Calculated properties

rock-salt LaS was studied in SevenNet-l3i5 (machine-learned potential) (remark: without LO-TO splitting), where its ω_max(Γ) equals 245 cm^-1.
HfTi2O6 (space group C2, monoclinic) was studied in DFT-PBE, where its formation enthalpy equals -3.12 eV/atom.
Within PBE+D3(BJ), Hf3Zr2S10 (space group C2/m, monoclinic) (+1% uniaxial strain along [010]) (remark: doubtful) is found to have an average electron effective mass of 0.58 mₑ.
SrSc2HfO6 (space group Imm2, orthorhombic) (at 16 GPa) was studied in optB88-vdW, where its calculated direct band gap equals 4.090 eV.
ScTaO4 (space group P-4m2) was studied in DFT-PBE (remark: without LO-TO splitting), where its ω_max(Γ) equals 665 cm^-1.
TaGeSi (space group Fdd2) (+1.5% uniaxial strain along [100]) was studied in DFT-PBEsol, where its density of states within about 0.2 eV of the Fermi energy equals 0.357 states/eV per atom, its E(ε) − E(0) equals 3.357 meV atom⁻¹ and its axial stress under uniaxial loading (tensile positive) equals 4.574 GPa.
Ba2Bi2O2Se3 (space group C2/m, monoclinic) (+1.5% uniaxial strain along [010], other dimensions held) was studied in DFT-PBE, where its average electron effective mass equals 0.33 mₑ.
Nb4TaVC2N4 (space group Cm, monoclinic) (+1% uniaxial strain along [100]) was studied in DFT (r2SCAN), where its density of states within about 0.4 eV of the Fermi energy equals 0.474 states/eV per atom, its E(ε) − E(0) equals 1.459 meV atom⁻¹ and its axial stress under uniaxial loading (tensile positive) equals 4.484 GPa.